Calculated properties

compound, symmetry, case, functional, remark, electron effective mass [mₑ]
C5H4N2O2, P21/m, uniaxial strain ∥ [010]: -2%, r²SCAN+D3(BJ)-ATM, doubtful, 3.07
Mg3Y2LuN3O3, C2/m, fixed Mg3LuSc2N3O3 cell, DFT-r2SCAN, -, 0.21
α-cristobalite GeO2, P41212, +0.8% biaxial strain in the (100) plane, DFT-HSE06, -, 0.46
Rb2NaNF6, Fm-3m, -, DFT-r2SCAN, -, 1.57
Ca4Hf3O10, I4/mmm, fixed Sr4Hf3O10 cell, DFT-r2SCAN, -, 0.56
C12H8AgN5O3, C2, at 1 GPa, HISS, -, 1.89
CdMnSe2, Cm, "+1.6% biaxial strain in the (001) plane, other dimensions held", DFT-r2SCAN, -, 0.16
MgMnO2, P21/m, strained +2.25% in shear between [100] and [010], DFT-PBEsol, doubtful, 1.82
MgSnC2N4, R-3m, -, mBEEF, -, 0.66
Ba2GeS3, C2/c, -, SOGGA, -, 0.60
SnCl2F, I4/mmm, at 6 GPa, MVS, -, 0.26
Mg2LuTaO6, R3, -, DFT-HSE06, -, 1.94